[r2SCAN+rVV10] Cl-passivated Si(110), reaction GeH2(g) + Cl* → GeH2Cl* (insertion in a surface bond) at a surface Si atom, 1.25 nm² simulation cell (remark: not checked against measurements; includes the strain of a crowded layer): adsorption energy before reaction (negative if bound) = -0.46 eV, reaction energy (from the separated reactants to the product) = -0.28 eV
[ωB97M-V//r2SCAN+rVV10] clean GaN(10-10) with its in-plane lattice constants changed by −3.0%, reaction Ga(CH3)3(g) → Ga(CH3)2* + CH3* (dissociative adsorption; Ga(CH3)2 goes to the N atom and CH3 to the Ga atom) at two bonded surface atoms (bare Ga and bare N), 1.24 nm² simulation cell (remark: not checked against measurements): adsorption energy before reaction (negative if bound) = -1.91 eV, reaction energy (from the separated reactants to the product) = -2.80 eV
[r2SCAN+rVV10] amorphous SiO2 with 4.1 OH per nm², etch step (*O)SiF3 + PF3(g) → *OPF2 + SiF4(g) (PF3 breaking the last Si-O back bond; once the site has reacted with 2 HF), at the Si that starts bonded to F at 1.56, F at 1.57, F at 1.57 and O at 1.60 Å, whose 1.60 Å bond breaks, 1.45 nm² cell (remark: not checked against measurements; one patch of a glass that a learned potential made; one site of one small amorphous model; the surface is metastable, as it has a lower form): adsorption energy before reaction (negative if bound) = -0.39 eV, reaction energy (from the separated reactants to the separated products) = 0.41 eV, reaction energy (from the separated reactants to the separated products, at the best site found) = 0.07 eV, reaction energy (from the separated reactants to the adsorbed products, before desorption) = 0.08 eV
[RPBE//r2SCAN+rVV10] Cl-passivated Ge(110), reaction P(SiH3)3(g) + Cl* → P(SiH3)2* + SiH3Cl(g) (exchange with a surface group; the two bonds swap partners) at a surface Ge atom, 1.36 nm² simulation cell (remark: not checked against measurements; includes the strain of a crowded layer): adsorption energy before reaction (negative if bound) = 0.18 eV, reaction energy (from the separated reactants to the separated products) = 0.51 eV, reaction energy (from the separated reactants to the adsorbed products, before desorption) = 3.58 eV